Calculated properties

| compound | space group | theory | result |
|---|---|---|---|
| Mg3AgSn2 | P4/mmm, no. 123 | r2SCAN | DOS(EF) 0.41 per eV per atom |
| Sc2Ni6Si | P-3m1 | r2SCAN | magnitude of the Ni quadrupole coupling constant 11.6 MHz; highest Ni NQR frequency 5.84 MHz; Vzz(Si) -2.79 ×10²¹ V/m²; silicon electric field gradient (EFG) asymmetry parameter 0.00 |
| CaVAsO6 | P-31c, no. 163 | r2SCAN | elastic tensor component C11 279 GPa; elastic tensor component C12 143 GPa; elastic tensor component C13 62.4 GPa; elastic tensor component C33 139 GPa; elastic tensor component C44 47.9 GPa; elastic tensor component C15 23.3 GPa |
| SrCu4S3 | Cmcm, no. 63 | r2SCAN | electron effective mass along the c axis 0.18 m_0; me*[010] 0.42 m_0; electron effective mass along a 0.56 m_0 |
| Zr2VZn | P4/mmm | r2SCAN | N_4d(EF) of Zr in states/(eV·Zr atom) 0.40; N_3d(EF) of V in states/(eV·V atom) 0.33; N_3d(EF) of Zn in states/(eV·Zn atom) 0.006 |
| NpN2 | Fm-3m, no. 225 | r2SCAN | average Bader volume per Np atom 14.1 Å³; average Bader volume per N atom 10.9 Å³ |
| LaRhBi | P-62m, no. 189 | r2SCAN | 6s orbital population per Bi atom (occupied states) 1.6; EF-referenced center of mass of the occupied Bi 6s partial DOS -11.46 eV; 6p orbital population per Bi atom (occupied states) 3.3; EF-referenced center of mass of the occupied Bi 6p partial DOS -3.30 eV |
| Ag4Mn3Te8 | R-3m, no. 166 | r2SCAN+rVV10 | DOS(EF) 0.52 per eV per atom |
| Pd12CuZn3 | P4/mmm, no. 123 | r2SCAN | average Bader volume per Pd atom 15.5 Å³; average Bader volume per Cu atom 11.2 Å³; average Bader volume per Zn atom 11.1 Å³ |
| Sc2Ni2In | Cmmm, no. 65 | r2SCAN | optical reflectivity R at 450 nm 52 %; optical reflectivity R at 550 nm 49 %; optical reflectivity R at 633 nm 52 %; optical reflectivity R at 650 nm 53 % |
| TiFe6Si5 | Immm, no. 71 | r2SCAN | bulk modulus K 269 GPa |
| La3IrBiO | P21/m | r2SCAN+rVV10 | 6s orbital population per Bi atom (occupied states) 1.6; EF-referenced center of mass of the occupied Bi 6s partial DOS -10.35 eV; 6p orbital population per Bi atom (occupied states) 3.7; EF-referenced center of mass of the occupied Bi 6p partial DOS -1.72 eV; 2p orbital population per O atom (occupied states) 4.6; EF-referenced center of mass of the occupied O 2p partial DOS -4.74 eV |